hydroxylated hexagonal La₂O₃(0001) with a surface OH concentration of 10.0 × 10¹⁴ cm⁻², reaction O-H* + WF6 → O-WF5* + HF (first ligand exchange), periodic surface cell, 1.20 nm² by r2SCAN+rVV10 (remark: other bonds change too) → interatomic distance of the newly created W-O bond in the reaction product 1.80 Å
bixbyite In₂O₃(111) ALD starting surface with 3.4 bridging hydroxyls (OH) per nm², reaction O-H* + WF6 → O-WF5* + HF (first ligand exchange), periodic surface cell, 1.78 nm² by r2SCAN+rVV10 (remark: other bonds change too) → interatomic distance of the newly created W-O bond in the reaction product 1.75 Å
α-cristobalite SiO₂(101) with 4.9 single Si-OH groups per nm², reaction O-H* + O-WF5* → (O)2WF4* + HF (later ligand exchange; following O-H* + WF6 → O-WF5* + HF; the grafted W is bonded to one O of the surface), periodic surface cell, 1.63 nm² by r2SCAN+rVV10 → interatomic distance of the newly created W-O bond in the reaction product 1.87 Å